Compound, Space group, Case, Theory, Remark, Formation energy from the elements [eV per atom], experiment
tetragonal Hf₂IrRhFe₂Ga₂, P4̄m2, -, TPSS, doubtful: it includes the strain energy of another functional's geometry, -0.64, -
cubic AuSnBi, P4̄3m, -, DFT (r2SCAN), -, 0.01, -
trigonal Hf₂TaWS₈, P3m1, -, hybrid DFT (HSE06), doubtful: it includes the strain energy of another functional's geometry, -1.21, -
hexagonal niobium disulfide, P6₃/mmc, initial structure: P63/mmc, r2SCAN+D3(BJ), -, -1.28, "NbS2 (phase not stated): formation enthalpy -356 kJ/mol, or -1.23 eV/atom (298.15 K)"
tetragonal Zr₃Au₂, I4/mmm, -, MS-B86bl, -, -0.47, -
rhombohedral LaNi₄Sb₂, R3̄m, -, MS1, doubtful: it includes the strain energy of another functional's geometry, -0.43, -
orthorhombic TaCo₃, Pmmn, -, hybrid DFT (HSE06), -, -0.10, -
trigonal PtAuPb₂, P3̄m1, -, DFT (r2SCAN), -, -0.20, -